compound	case	theory	remark	result
beryllium-doped tetragonal HfO2 (space group P42/nmc) with Be on 3.12% of its cation sites and compensating vacancies on 1.56% of its O sites	stress-free, one quasi-random Hf31BeO63 cell	r²SCAN+rVV10	this method missed its lab check; the tetragonal cell is distorted, and is tetragonal only on average; the cell is held, and may deform if free	mean static dielectric constant at fixed strain 38.0; smallest principal value of ε_r^S (static) 18.8; intermediate principal clamped static permittivity ε^S 42.5; maximum principal value of the clamped static dielectric tensor (constant strain) 52.5
polar orthorhombic (Pca21) Hf0.5Zr0.5O2 with Gd on 6.25% of the cation sites and compensating vacancies on 1.56% of the O sites	(001) film at +2% biaxial strain, one quasi-random Hf15Zr15Gd2O63 cell	PBEsol	not checked against measurements	mean static dielectric constant at fixed strain 26.9; film k value (static, out-of-plane, fixed strain) 27.8; mean optical dielectric constant 5.25; ε_11^S (static, a = long axis) 22.7; b-axis static k value at fixed strain 30.3; static dielectric constant parallel to the polarization axis c at constant strain 27.8